DFT results

HSE06 hybrid DFT run on 2H-MoSe2, Ba_{Mo} defect finished: nearest-neighbour Ba–Se distance, charge state +1 = 2.80 Å, barium displacement from the lattice site in the +1 charge state = 0.69 Å, nearest-neighbour Ba–Se distance, charge state 0 = 2.83 Å, barium displacement from the lattice site in the 0 charge state = 0.53 Å, nearest-neighbour Ba–Se distance, charge state -1 = 2.85 Å, barium displacement from the lattice site in the -1 charge state = 0.32 Å